Computed values

- AuBa₂Sn₃ [Fmmm, no. 69], Pt at the Au position (PtAu), 1 in every 4 substituted: r2SCAN+SOC density of states within about 0.4 eV of the Fermi level 0.384 states/eV per atom
- CrH₆Rb₃ [Fm3̄m, no. 225], Cs at the Rb position (CsRb) (12-fold site), 1 in every 12 substituted: r2SCAN+rVV10 theoretical widest gap near the Fermi level 2.823 eV, theoretical gap between filled and empty levels 2.823 eV